| Crystal | Space group | Method | E_f [eV/atom] |
|---|---|---|---|
| RbAgIn2O4 | P-6m2 | r²SCAN | -1.5 |
| Y4Ir5 | P6_3/mmc, hexagonal | r²SCAN | -0.7 |
| Cs2K5Mo3O13 | P2/c, monoclinic | r²SCAN+U | -2.1 |
| Cr8Se13 | C2/m, monoclinic | r²SCAN | -0.7 |
| In7GeCAs7S32 | P1, triclinic | r²SCAN | -0.3 |
| Y4BiSe4 | I4/m, tetragonal | r²SCAN | -1.9 |
| Li4CdZnIn4Se4S6 | P2_1/m, monoclinic | r²SCAN+rVV10 | -1.0 |
| Mg2Al2Te2SeS2 | P-3m1, trigonal | r²SCAN+rVV10 | -1.1 |
| AlWO5 | C2/c, monoclinic | r²SCAN+U | -2.3 |
| MgNi4O8 | R-3m | r²SCAN+U | -1.2 |
| Ti2Ga2N | P-3m1, trigonal | r²SCAN+rVV10 | -1.0 |
| Ba8Sr7Pd(O2)16 | P1 | r²SCAN | -1.9 |